First-principles data

formula, space group, case, method, remark, result, experiment
MoW₄Nb, C2/m, -, PET-OMAD-S (machine-learned potential), -, lowest ω_opt(Γ) (< 0 if imaginary) 144.9 cm-1, -
C2A, Ima2, -, PBEsol, -, formation energy per atom -3.14 eV per atom, Ca2Al2O5 (phase not stated): formation enthalpy -704 kcal/mol (298 K)
Ga₄Cu₂YCa, Amm2, -, SevenNet-0 (machine-learned potential), -, B_0 74 GPa, -
Ba2TlNbO6, R-3, "Na substituting for Ba, 1 in 8", r2SCAN, -, total magnetic moment per cell 1 Bohr magnetons; largest atomic spin magnetic moment 0.079 Bohr magnetons, -
InSrB₂O₆, R-3, "neutral V(B), 40-atom cell, from the pure elements", PBEsol, -, ΔE_f 5.94 eV, -
AlZnLa, Pnma, "(100)-oriented surface, 11.5 Å film", r2SCAN, -, DOS near E_F (about ±0.2 eV) 0.629 states/eV per atom, -
Al₈P₂As₃Sb₃, Cm, "Bi(Sb) (site 3 of 3), 1 in 6", HSE06, -, computed widest gap in the density of states around E_F 1.335 eV; computed HOMO-LUMO gap 1.335 eV, -
Hf4NiPd7Sn4, P-43m, -, BEEF-vdW, doubtful: the cell and its end members may not have kept one structure, HfPd₂Sn–HfNi₂Sn mixing energy (Fm-3m endmembers as reference) 8.990 meV/atom, -
Y₄SiAs₂Se, I-4m2, "P(As) (site 2 of 2), 1 in 8", PBEsol, -, DOS near E_F (about ±0.4 eV) 0.190 states/eV per atom, -
Cu₄PtCo, P-3m1, "(11-20)-oriented surface, 7.8 Å film", EAM (force field), -, surface energy γ 2.07 J m⁻², -
TaTi₂Ge₆, C222, -, HSE06, -, cell volume per atom 15.7 A^3/atom, -
In₂Rh, -, "thin film exposing the (10-10) face, about 13 Å thick, with Al for the outermost In", HSE12s, -, E_vac − E_F 4.34 eV, -
ZnCuTi₄, P4/mmm, "(110)-oriented surface, 4.1 Å film", PBEsol, -, surface energy γ 2.03 J m⁻², -
tetragonal WO3, P4/ncc, "Mg substituting for W, 1 in 8", r²SCAN+rVV10, "doubtful: the moment doesn't fit the electron count, so bands are partly filled on this k-mesh", total magnetic moment per cell 3.556 Bohr magnetons; largest atomic spin magnetic moment 1.119 Bohr magnetons, -
SnCSi₆, I2₁2₁2₁, -, r2SCAN, -, mean Sn–neighbor distance (4 nearest neighbors) 2.546 Å, -
ScNi2Ga, Fm-3m, "(110) surface, 4.2 Å film", r2SCAN, -, surface energy γ 1.36 J m⁻², -
Ga₂CuPd₃, P4/mmm, "(110)-oriented surface, 8.9 Å film", LDA, doubtful: it includes the strain energy of another functional's geometry, surface energy γ 1.40 J m⁻², -
RuMnP₄, P2/m, -, MACE-MPA-0 (machine-learned potential), -, formation energy per atom -0.54 eV per atom, -
Ga₂PdRhSc₄, R-3m, "neutral Ga(Sc) (next to 4 Ga, 1 Pd and 3 Rh), 32-atom cell", PBEsol, -, DOS near E_F (about ±0.4 eV) 0.637 states/eV per atom, -
AlKC₂O₆, R-3, -, MACE-MPA-0 (machine-learned potential), -, C44 18.36 GPa; ν_H 0.259, -
zinc telluride, P4₂/mnm, "(100)-oriented surface, 11.1 Å film", HSE06, -, mean nearest-neighbour (NN) spacing 2.607 Å; geometric slab thickness excluding atomic radii 8.809 Å; smallest interatomic separation 2.549 Å, -
Al₈Pt₂Rh₃Co, Cm, -, SevenNet-l3i5 (machine-learned potential), -, Co₂PtAl₄–Rh₂PtAl₄ mixing energy (R-3m endmembers as reference) -1.752 meV/atom, -
AsSeCl, P2₁/m, "nanosheet, 2 layers", r²SCAN+D3(BJ), -, cleavage energy E_cl 0.26 J m⁻², -
WHfSi, Pnma, "Sn(Si), 1 in 8", PET-OMat-S (machine-learned potential), -, substitution energy E_sub 2.25 eV, -